DFT results

Crystal & Symmetry & System & Method & Remark & Result \\
\hline
LaAg₂Zn & R3̄m, No. 166 & lattice fixed to that of SrAg₂Zn & rev-vdW-DF2 & - & near-Fermi-level density of states (DOS, window half-width ≈ 0.2 eV) 0.881 states/eV per atom; Fermi velocity averaged over the Fermi surface 4.054 10⁵ m/s \\
PbFCl-type zirconium oxysulfide & - & - & DFT-PBEsol & - & C33 314.2 GPa; C44 99.86 GPa; Voigt-Reuss-Hill Poisson ratio ν_VRH 0.276; longitudinal sound speed in the polycrystalline material 7.374 km s⁻¹; aggregate shear-wave velocity VS 4.104 km s⁻¹; Debye temperature ΘD from the average sound velocity 572.3 K \\
BeHgCdS₃ & Imm2, No. 44 & - & DFT-PBEsol & doubtful & ε(0) 13.6 \\
Li2Ta2SeS3 & P3m1 & -0.75% uniaxial strain along [1-100] & DFT-r2SCAN & - & lattice parameter along the a axis 3.366 Å; unit-cell edge length c 13.13 Å; crystallographic density Dx 7.071 g/cm^3; average nearest-neighbor distance 2.514 Å; shortest Se–neighbor distance in the first coordination shell 2.586 Å; distance from Se to its farthest first-shell neighbor 2.658 Å \\